formula  space group  case  experiment  method  remark  result
Zr2CoP  P21/m  -  -  PBEsol  -  average volume per atom 16.2 Å³/atom
ordered Mg$_{0.5}$Zn$_{0.5}$O  P3m1, no. 156  -  -  a search for surface states (r²SCAN)  may differ on a face or cut of like energy  calculated energy depth to which empty surface states extend into the bandgap 0.00 eV; calculated in-gap extent of occupied surface states above the bulk VBM 0.25 eV; calculated part of the energy gap E$_g$ taken up by surface states 0.25 eV
Ni$_5$Pr  P6/mmm, no. 191  -  formation enthalpy -160.6 kJ/mol (CaCu5 type)  r2SCAN  -  E$_{form}$ -0.22 eV atom⁻¹
Ni$_3$S$_8$(10-10) surface  R-3, no. 148  -  -  r²SCAN+rVV10  -  E$_{surf}$ 0.79 J/m²
GaZnAu  F-43m, no. 216  -  -  r2SCAN  -  E$_{form}$ -0.21 eV atom⁻¹
Sc$_8$As$_4$Se$_3$  C2/m, no. 12  -  -  PBEsol  -  calculated density 4.82 g/cm3; energy relative to competing phases 58 meV per atom; total DOS at the Fermi energy 0.45 per eV per atom
In$_2$Na$_2$GeSe$_6$  Cc, no. 9  -  -  r²SCAN+rVV10  -  magnetic moment 0.00 μ_B/atom
In$_3$Ag$_4$Na$_2$  P-3m1, no. 164  -  -  r2SCAN  -  calculated density 7.39 g/cm3; energy relative to competing phases 73 meV per atom; cohesive energy of the solid 2.39 eV atom⁻¹; total DOS at the Fermi energy 0.29 per eV per atom
CuMg$_2$  Fddd, no. 70  -  -  r2SCAN  -  shear modulus 34 GPa; E-modulus 85 GPa
Pd$_4$SrSi$_2$(201) surface  P4$_2$/mnm, no. 136  -  -  r2SCAN  -  work function φ 3.60 eV
AgSrAsO$_4$  Pnma, no. 62  -  -  HSE06  -  calculated direct gap E$_g$^dir 3.74 eV; calculated density 5.18 g/cm3
Sn$_2$Pd$_4$Ca  P4$_2$/mnm, no. 136  -  -  r2SCAN  -  bulk elastic modulus 110 GPa
Bi$_2$FeZr$_6$(10-10) surface  P-62m, no. 189  -  -  r2SCAN  -  E$_{surf}$ 1.20 J/m²
VTa$_3$Gd$_{12}$O$_{28}$  C2/m, no. 12  -  -  r2SCAN  -  shear modulus 81 GPa; E-modulus 204 GPa
In$_3$Y$_6$O$_2$  I4/mmm, no. 139  -  -  r2SCAN  -  magnetic moment 0.00 μ_B/atom
As$_2$Te$_3$O$_{11}$  P-1, no. 2  -  -  r²SCAN+rVV10, with faces that a learned potential relaxed and DFT didn't  -  5 nm particle formation energy from slabs optimized with a machine learning potential rather than DFT -1.150 eV atom⁻¹
InAsSe  Cmcm  -  -  r²SCAN+rVV10  -  average volume per atom 28.9 Å³/atom
MgCs$_3$F$_5$(001) surface  P4/mmm, no. 123  -  -  r2SCAN  -  E$_{ads}$ of H$_2$O (this calculation's functional) -0.93 eV
V$_{12}$Sr$_{16}$O$_{39}$  P-1, no. 2  -  -  r²SCAN+U  -  calculated density 5.23 g/cm3; energy relative to competing phases -1 meV per atom
Mn6Co5Ga  Cm  elements: metals  -  r2SCAN  -  lowest E$_f$ (antisite pair) -0.14 eV
In$_3$CuP$_2$Te$_2$  Fmm2, no. 42  -  -  HSE06  -  calculated band-gap energy 0.89 eV
MgGeTeO$_6$  P-31c, no. 163  -  -  r²SCAN+rVV10  -  calculated density 5.53 g/cm3; energy relative to competing phases 2 meV per atom; cohesive energy of the solid 4.69 eV atom⁻¹
Ag$_2$SiTeS$_2$(121) surface  Imm2, no. 44  -  -  r²SCAN+rVV10  may be polar  E$_{surf}$ 0.45 J/m²
Dy3Sb2Te  Immm  (001) surface  -  r²SCAN+rVV10  -  work function φ 3.02 eV
In$_2$MgTe$_4$  I-4, no. 82  -  -  r²SCAN+rVV10, without spin-orbit coupling, over all directions  -  average electron effective mass 0.21 m_e
Rh$_4$MnGe$_2$(11-20) surface  R-3m, no. 166  -  -  r2SCAN  -  E$_{surf}$ 1.73 J/m²
CdCa$_2$TeO$_6$  P2$_1$/c, no. 14  -  -  r²SCAN+rVV10  -  calculated density 5.46 g/cm3; energy relative to competing phases -4 meV per atom; cohesive energy of the solid 4.79 eV atom⁻¹
W3NiB3  Cmcm  (113) surface, no spin  -  r2SCAN  -  work function φ 4.95 eV
PbCuTm  P6$_3$mc, no. 186  -  -  PBEsol  4f levels left out  calculated band-gap energy 0.00 eV
LaLi$_3$As$_2$  P-3m1, no. 164  -  -  r2SCAN  -  average volume per atom 19.3 Å³/atom
Os$_2$Ta$_3$(001) surface  Cmm2, no. 35  -  -  r2SCAN  -  E$_{surf}$ 3.07 J/m²
Cd4Te3S  P-4m2  -  -  r²SCAN+rVV10  -  E$_{form}$ -0.56 eV atom⁻¹